Calculated properties

When [La(NO3)(H2O)7]²⁺(aq) (square antiprismatic, singlet, ligand bound by 1 O; ligand, in any protonation state: nitrate) is calculated with ωB97M-V/SMD//B3LYP-D4 with no outer waters, the Wiberg index of the lanthanum–oxygen bond to the ligand is 0.27, the lowest La–O(H2O) WBI is 0.26 and the maximum La–OH₂ Wiberg bond index is 0.27.